{"formula": "electron-induced loss of a singly charged chlorine cation from gas-phase BCl(PH3) leaving neutral B(PH3) and 2 free electrons", "xc": "PBE0-D3(BJ)//ωB97X-D3(BJ)", "remark": "not checked against measurements; a ground state's spin is unsure; the neutral has a lower form", "reaction threshold energy from thermochemistry at 0 K [eV]": 17.62}
{"formula": "gas-phase dissociative ionization e⁻ + GaBr3(PMe3) → GaBr3 + PMe3⁺ + 2 e⁻", "xc": "r2SCAN-D4//ωB97X-D3(BJ)", "remark": "not checked against measurements", "reaction threshold energy from thermochemistry at 0 K [eV]": 9.10}
{"formula": "polar dissociation of an isolated IrF(CO)2 molecule to Ir(CO)2⁺ and F⁻ by electron impact", "xc": "B2GP-PLYP-D3(BJ)//ωB97X-D3(BJ)", "remark": "not checked against measurements; a ground state's spin is unsure", "reaction threshold energy from thermochemistry at 0 K [eV]": 9.90}
{"formula": "gas-phase dissociative ionization e⁻ + AlH(OEt) → Al(OEt) + H⁺ + 2 e⁻", "xc": "ωB97M-V//ωB97X-D3(BJ)", "remark": "not checked against measurements", "reaction threshold energy from thermochemistry at 0 K [eV]": 14.74}
{"formula": "the gas-phase ion-pair formation e⁻ + TeH(SiH3) → TeH⁻ + SiH3⁺ + e⁻", "xc": "B2GP-PLYP-D3(BJ)//ωB97X-D3(BJ)", "remark": "not checked against measurements", "reaction threshold energy from thermochemistry at 0 K [eV]": 8.70}
{"formula": "electron-induced loss of a singly charged chlorine cation from gas-phase ScHCl2 leaving neutral ScHCl and 2 free electrons", "xc": "B2GP-PLYP-D3(BJ)//ωB97X-D3(BJ)", "remark": "not checked against measurements", "reaction threshold energy from thermochemistry at 0 K [eV]": 18.14}
{"formula": "gas-phase ion-pair formation e⁻ + SiMeBr2 → SiBr2⁻ + CH3⁺ + e⁻", "xc": "PBE0-D3(BJ)//ωB97X-D3(BJ)", "remark": "not checked against measurements", "reaction threshold energy from thermochemistry at 0 K [eV]": 10.62}
{"formula": "gas-phase dissociative ionization e⁻ + In(hmds) → In + hmds⁺ (rearranged) + 2 e⁻", "case": "hmds: bis(trimethylsilyl)amido", "xc": "B2GP-PLYP-D3(BJ)//ωB97X-D3(BJ)", "remark": "not checked against measurements", "reaction threshold energy from thermochemistry at 0 K [eV]": 9.26}
{"formula": "SnCl(NH2)2⁺ formation from gas-phase SnCl2(NH2)2 (e⁻ + SnCl2(NH2)2 → SnCl(NH2)2⁺ + Cl + 2e⁻)", "xc": "B2GP-PLYP-D3(BJ)//ωB97X-D3(BJ)", "remark": "not checked against measurements", "reaction threshold energy from thermochemistry at 0 K [eV]": 11.01}
{"formula": "polar dissociation of an isolated MoCl2(CO) molecule to MoCl(CO)⁺ and Cl⁻ by electron impact", "xc": "B2GP-PLYP-D3(BJ)//ωB97X-D3(BJ)", "remark": "not checked against measurements; a ground state's spin is unsure", "reaction threshold energy from thermochemistry at 0 K [eV]": 8.02}
{"formula": "gas-phase dissociative electron attachment e⁻ + W(NtBu) → W + NtBu⁻", "xc": "PBE0-D3(BJ)//ωB97X-D3(BJ)", "remark": "not checked against measurements; a ground state's spin is unsure", "reaction threshold energy from thermochemistry at 0 K [eV]": 4.77}
{"formula": "the gas-phase ion-pair formation e⁻ + SiCl3Br → SiCl3⁺ + Br⁻ + e⁻", "xc": "PBE0-D3(BJ)//ωB97X-D3(BJ)", "remark": "not checked against measurements", "reaction threshold energy from thermochemistry at 0 K [eV]": 8.52}
{"formula": "gas-phase dissociative ionization e⁻ + MgMe → Mg + CH3⁺ + 2 e⁻", "xc": "PBE0-D3(BJ)//ωB97X-D3(BJ)", "remark": "not checked against measurements", "reaction threshold energy from thermochemistry at 0 K [eV]": 11.11}
{"formula": "electron-induced ion-pair dissociation of gaseous CH2CN into CH2⁺ and CN⁻", "case": "parent molecule: cyanomethyl radical", "xc": "PBE0-D3(BJ)//ωB97X-D3(BJ)", "remark": "not checked against measurements", "reaction threshold energy from thermochemistry at 0 K [eV]": 12.72}
{"formula": "polar dissociation of an isolated BCl2I molecule to BClI⁺ and Cl⁻ by electron impact", "xc": "ωB97M-V//ωB97X-D3(BJ)", "remark": "not checked against measurements", "reaction threshold energy from thermochemistry at 0 K [eV]": 8.45}
{"formula": "gas-phase dissociative ionization e⁻ + GeMe3(NEtMe) → GeMe3⁺ + NEtMe + 2 e⁻", "xc": "ωB97M-V//ωB97X-D3(BJ)", "remark": "not checked against measurements", "reaction threshold energy from thermochemistry at 0 K [eV]": 9.43}
{"formula": "electron-induced loss of a singly charged chlorine cation from gas-phase SnHCl3 leaving neutral SnHCl2 and 2 free electrons", "xc": "B2GP-PLYP-D3(BJ)//ωB97X-D3(BJ)", "remark": "not checked against measurements", "reaction threshold energy from thermochemistry at 0 K [eV]": 16.57}
{"formula": "the gas-phase ion-pair formation e⁻ + Rh(Me-amd)(C2H4)2 → Rh(C2H4)2⁺ + Me-amd⁻ + e⁻", "case": "Me-amd: N,N'-dimethylacetamidinato", "xc": "r2SCAN-D4//ωB97X-D3(BJ)", "remark": "not checked against measurements; a ground state's spin is unsure", "reaction threshold energy from thermochemistry at 0 K [eV]": 8.52}
{"formula": "gas-phase dissociative ionization e⁻ + InBr3(NCMe) → InBr2(NCMe)⁺ + Br + 2 e⁻", "case": "NCMe: acetonitrile", "xc": "PBE0-D3(BJ)//ωB97X-D3(BJ)", "remark": "not checked against measurements", "reaction threshold energy from thermochemistry at 0 K [eV]": 9.88}
{"formula": "gas-phase dissociative ionization e⁻ + Si(iPr)F2 → Si(iPr)F + F⁺ + 2 e⁻", "xc": "r2SCAN-D4//ωB97X-D3(BJ)", "remark": "not checked against measurements", "reaction threshold energy from thermochemistry at 0 K [eV]": 23.03}
{"formula": "electron-attachment-induced cleavage of vapor-phase VOCl3 into neutral VCl3 and the atomic oxygen anion", "xc": "ωB97M-V//ωB97X-D3(BJ)", "remark": "not checked against measurements; unsure, as CCSD(T) disagrees", "reaction threshold energy from thermochemistry at 0 K [eV]": 3.59}
{"formula": "gas-phase dissociative ionization e⁻ + CuH(acac) → CuH⁺ + acac + 2 e⁻", "case": "acac: acetylacetonato", "xc": "r2SCAN-D4//ωB97X-D3(BJ)", "remark": "not checked against measurements", "reaction threshold energy from thermochemistry at 0 K [eV]": 12.39}
{"formula": "gas-phase dissociative electron attachment e⁻ + Nb(NtBu)(OH)3 → Nb(OH)3⁻ + NtBu", "xc": "ωB97M-V//ωB97X-D3(BJ)", "remark": "not checked against measurements", "reaction threshold energy from thermochemistry at 0 K [eV]": 5.20}
{"formula": "gas-phase dissociative electron attachment e⁻ + BH2(OSiMe3) → BH2⁻ + OSiMe3", "xc": "r2SCAN-D4//ωB97X-D3(BJ)", "remark": "not checked against measurements; a ground state's spin is unsure", "reaction threshold energy from thermochemistry at 0 K [eV]": 5.75}
{"formula": "gas-phase dissociative ionization e⁻ + InMe2(CF3) → InMe(CF3)⁺ + CH3 + 2 e⁻", "xc": "B2GP-PLYP-D3(BJ)//ωB97X-D3(BJ)", "remark": "not checked against measurements", "reaction threshold energy from thermochemistry at 0 K [eV]": 9.41}
{"formula": "gas-phase dissociative electron attachment e⁻ + NHMe → CH2=NH + H⁻", "case": "parent molecule: methylaminyl radical", "xc": "PBE0-D3(BJ)//ωB97X-D3(BJ)", "remark": "not checked against measurements", "reaction threshold energy from thermochemistry at 0 K [eV]": 0.87}
{"formula": "BeI⁺ formation from gas-phase BeI2 (e⁻ + BeI2 → BeI⁺ + I + 2e⁻)", "xc": "B2GP-PLYP-D3(BJ)//ωB97X-D3(BJ)", "remark": "not checked against measurements", "reaction threshold energy from thermochemistry at 0 K [eV]": 12.17}
{"formula": "gas-phase ion-pair formation e⁻ + Ru(EtCp)Me(CO) → Ru(EtCp)(CO)⁺ + CH3⁻ + e⁻", "xc": "PBE0-D3(BJ)//ωB97X-D3(BJ)", "remark": "not checked against measurements", "reaction threshold energy from thermochemistry at 0 K [eV]": 8.83}
{"formula": "polar dissociation of an isolated SbCl3(OH2) molecule to SbCl2(OH2)⁺ and Cl⁻ by electron impact", "xc": "B2GP-PLYP-D3(BJ)//ωB97X-D3(BJ)", "remark": "not checked against measurements", "reaction threshold energy from thermochemistry at 0 K [eV]": 7.00}
{"formula": "the gas-phase dissociative ionization e⁻ + MoO(OH) → Mo(OH) + O⁺ + 2 e⁻", "xc": "B2GP-PLYP-D3(BJ)//ωB97X-D3(BJ)", "remark": "not checked against measurements", "reaction threshold energy from thermochemistry at 0 K [eV]": 20.49}
{"formula": "gas-phase ion-pair formation e⁻ + SiH2=NH → SiH2N⁺ (rearranged) + H⁻ + e⁻", "case": "parent molecule: silanimine", "xc": "r2SCAN-D4//ωB97X-D3(BJ)", "remark": "not checked against measurements", "reaction threshold energy from thermochemistry at 0 K [eV]": 11.12}
{"formula": "the gas-phase ion-pair formation e⁻ + AlCl(NiPr2) → Al(NiPr2)⁺ + Cl⁻ + e⁻", "xc": "ωB97M-V//ωB97X-D3(BJ)", "remark": "not checked against measurements", "reaction threshold energy from thermochemistry at 0 K [eV]": 7.07}